PdHf$_2$O$_6$ [Pca2$_1$, orthorhombic]
functional: r2SCAN+rVV10
mean atomic volume: 11.1 Å3/atom

Fe$_5$Pd [P4/nmm, tetragonal]
functional: DFT-r2SCAN
enthalpy of formation: -0.05 eV per atom

Si$_2$CO$_2$ [I4$_1$/amd, tetragonal]
functional: r2SCAN+rVV10
mean atomic volume: 11.0 Å3/atom

NbIr$_2$Zn [I4/mmm, tetragonal]
functional: DFT-r2SCAN
enthalpy of formation: -0.57 eV per atom

LaThCo$_4$B$_4$ [P4/mmm, tetragonal], double counting: fixed, bands: pbesol, kelvin: 600
functional: PBEsol+DMFT at 600 K with a fixed double counting, paramagnetic
band gap of the paramagnetic state from DMFT: 0.0 eV
mass renormalisation factor within DMFT: 1.13
DMFT Sommerfeld coefficient C$_{el}$/T per formula unit: 8.6 mJ/(mol K²)
largest persistent on-site moment along one axis in the paramagnetic DMFT solution: 0.04 Bohr magnetons
max. local √⟨m_z²⟩ (DMFT): 1.42 Bohr magnetons

Zn2WO4 [C2221]
functional: r2SCAN+U
stabilization energy of the most stable spin configuration found, collinear or not, relative to the trial's own configuration: 0.0 meV per magnetic atom
energy gain of noncollinear order at fixed geometry: 0.0 meV per magnetic atom
energy gain of noncollinear order over the lowest collinear state: 0.0 meV per magnetic atom
energy gain of noncoplanar order over the lowest coplanar or collinear state: 0.0 meV per magnetic atom
μ₀M (noncollinearity allowed): 0.00 T
net magnetic moment per magnetic atom with unconstrained spin directions: 0.00 Bohr magnetons

YCrNbO$_7$ [P2$_1$/c, monoclinic]
functional: r2SCAN+rVV10
mean atomic volume: 14.3 Å3/atom

Ni$_2$Al$_2$Si [P$\bar{3}$m1, trigonal]
functional: DFT-r2SCAN
enthalpy of formation: -0.59 eV per atom